Calculated properties

- product complex of the gas-phase protolysis RuOF4 + (CH3)3CNH2 → RuO((CH3)3CNH)F3 + HF, spin-zero state: PBE0-D3(BJ)//ωB97X-D3(BJ) (remark: not checked against measurements) enthalpy at 298 K relative to the separated reactants -145.8 kJ/mol
- product complex of the gas-phase silylation Ru(Me-amd)2(CO)2 + SiH2Cl2 → Ru(Me-amd)(SiHCl2)(CO)2 + HMe-amd, singlet; HMe-amd: N,N'-dimethylacetamidine, Me-amd: N,N'-dimethylacetamidinate: PW6B95-D3(BJ)//ωB97X-D3(BJ) (remark: not checked against measurements) enthalpy at 298 K relative to the separated reactants -138.9 kJ/mol
- the reactant complex of the gas-phase oxidative addition Mo(CH2CHCHCH2)2 + HCl → MoH(CH2CHCHCH2)2Cl, triplet: ωB97M-V//ωB97X-D3(BJ) (remark: not checked against measurements) enthalpy at 298 K relative to the separated reactants -11.3 kJ/mol
- encounter complex in the gas-phase protolytic reaction of MoO2Br2 with CH3CH2OH yielding MoO2(CH3CH2O)Br and HBr, spin-zero state: r²SCAN-D4//ωB97X-D3(BJ) (remark: not checked against measurements) enthalpy at 298 K relative to the separated reactants -43.5 kJ/mol
- RuCl2(CO)3···SiCl3 pre-reaction complex for gas-phase abstraction leading to RuCl(CO)3 + SiCl4, spin multiplicity 2: ωB97M-V//ωB97X-D3(BJ) (remark: not checked against measurements) enthalpy at 298 K relative to the separated reactants -156.7 kJ/mol
- product complex for the gas-phase ligand-exchange reaction VOCl3 + AlI3 → VOCl2I + AlClI2, spin-zero state: r²SCAN-D4//ωB97X-D3(BJ) (remark: not checked against measurements) enthalpy at 298 K relative to the separated reactants -87.5 kJ/mol
- encounter complex in the gas-phase protolytic reaction of Ga(C2H5)(NH2)2 with NH3 yielding Ga(NH2)3 and C2H6, spin-zero state: PBE0-D3(BJ)//ωB97X-D3(BJ) (remark: not checked against measurements) enthalpy at 298 K relative to the separated reactants -57.6 kJ/mol
- the reactant complex of the gas-phase ligand exchange AlHF2 + AlH3 → AlH2F + AlH2F, singlet: ωB97M-V//ωB97X-D3(BJ) (remark: not checked against measurements) enthalpy at 298 K relative to the separated reactants -114.5 kJ/mol
- product complex for the gas-phase ligand-exchange reaction ZrF4 + GeH4 → ZrHF3 + GeH3F, spin-zero state: PBE0-D3(BJ)//ωB97X-D3(BJ) (remark: not checked against measurements) enthalpy at 298 K relative to the separated reactants 114.7 kJ/mol
- product complex of the gas-phase ligand exchange Pt(MeCp)(CH3)3 + Al(C2H5)3 → Pt(C2H5)(MeCp)(CH3)2 + Al(C2H5)2(CH3), spin-zero state: ωB97M-V//ωB97X-D3(BJ) (remark: not checked against measurements) enthalpy at 298 K relative to the separated reactants -39.6 kJ/mol
- reactant complex of the gas-phase oxidative addition Ir(hfac)(CO) + HI → IrH(hfac)I(CO), singlet; hfac: hexafluoroacetylacetonate: PW6B95-D3(BJ)//ωB97X-D3(BJ) (remark: not checked against measurements) enthalpy at 298 K relative to the separated reactants -132.4 kJ/mol
- product complex for the gas-phase ligand-exchange reaction RuCl4 + AlI3 → RuCl3I + AlClI2, spin-zero state: PW6B95-D3(BJ)//ωB97X-D3(BJ) (remark: not checked against measurements; a ground state's spin is unsure; spin-contaminated) enthalpy at 298 K relative to the separated reactants -141.5 kJ/mol
- reactant complex of the gas-phase abstraction Pt(MeCp)(CH3)3 + CF3 → Pt(cyclo[C(CH2)CHCHCHCH])(CH3)3 + CHF3, spin multiplicity 2: PBE0-D3(BJ)//ωB97X-D3(BJ) (remark: not checked against measurements) enthalpy at 298 K relative to the separated reactants -3.4 kJ/mol
- product complex of the gas-phase ligand exchange Ir(acac)(cod) + SiH3N(CH3)2 → Ir(N(CH3)2)(cod) + SiH3OC(CH3)(CHC(CH3)(O)), singlet; acac: acetylacetonate, cod: 1,5-cyclooctadiene: r²SCAN-D4//ωB97X-D3(BJ) (remark: not checked against measurements) enthalpy at 298 K relative to the separated reactants -43.9 kJ/mol
- product complex of the gas-phase ligand exchange Pt(acac)2 + SiCl4 → Pt(acac)Cl + SiCl3OC(CH3)(CHC(CH3)(O)), singlet; acac: acetylacetonate: PW6B95-D3(BJ)//ωB97X-D3(BJ) (remark: not checked against measurements; a run didn't converge) enthalpy at 298 K relative to the separated reactants -29.9 kJ/mol
- the product complex of the gas-phase abstraction VOCl3 + SiCl3 → VOCl2 + SiCl4, doublet: PBE0-D3(BJ)//ωB97X-D3(BJ) (remark: not checked against measurements) enthalpy at 298 K relative to the separated reactants -186.3 kJ/mol
- product complex of the gas-phase protolysis Rh(hfac)(CO)2 + H2O2 → Rh(OOH)(CO)2 + Hhfac, singlet; Hhfac: hexafluoroacetylacetone (enol), hfac: hexafluoroacetylacetonate: PBE0-D3(BJ)//ωB97X-D3(BJ) (remark: not checked against measurements) enthalpy at 298 K relative to the separated reactants 57.2 kJ/mol
- intermediate complex in the ligand exchange TaHBr4 + BH3 → TaH2Br3 + BH2Br in the gas phase, singlet state, old and new bonds both present: PBE0-D3(BJ)//ωB97X-D3(BJ) (remark: not checked against measurements) enthalpy at 298 K relative to the separated reactants -89.3 kJ/mol
- encounter complex in the gas-phase protolytic reaction of Ta(OH)2Br3 with H2O yielding Ta(OH)3Br2 and HBr, spin-zero state: PW6B95-D3(BJ)//ωB97X-D3(BJ) (remark: not checked against measurements) enthalpy at 298 K relative to the separated reactants -67.2 kJ/mol
- product complex of the gas-phase protolysis Ir(cod)Cp + CH3OH → Ir(CH3O)(cod) + CpH, singlet; cod: 1,5-cyclooctadiene: PW6B95-D3(BJ)//ωB97X-D3(BJ) (remark: not checked against measurements) enthalpy at 298 K relative to the separated reactants 86.0 kJ/mol
- the reactant complex of the gas-phase abstraction Ti(N(CH3)2)3Cp + CH3 → Ti(CH3NCH2)(N(CH3)2)2Cp + CH4, doublet: PW6B95-D3(BJ)//ωB97X-D3(BJ) (remark: not checked against measurements) enthalpy at 298 K relative to the separated reactants -10.5 kJ/mol
- intermediate complex in the ligand exchange AlH(C2H5)2 + BH3 → AlH2(C2H5) + BH2CH2CH3 in the gas phase, singlet state, old and new bonds both present: ωB97M-V//ωB97X-D3(BJ) (remark: not checked against measurements) enthalpy at 298 K relative to the separated reactants -143.7 kJ/mol
- RC for the gas-phase protolysis Hf(N(CH3)2)4 + HCOOH → Hf(N(CH3)2)3(HCOO) + HN(CH3)2, spin-zero state: r²SCAN-D4//ωB97X-D3(BJ) (remark: not checked against measurements) enthalpy at 298 K relative to the separated reactants -49.0 kJ/mol
- encounter complex in the gas-phase protolytic reaction of Ga(CH3)(NH2)2 with NH3 yielding Ga(NH2)3 and CH4, spin-zero state: r²SCAN-D4//ωB97X-D3(BJ) (remark: not checked against measurements) enthalpy at 298 K relative to the separated reactants -59.7 kJ/mol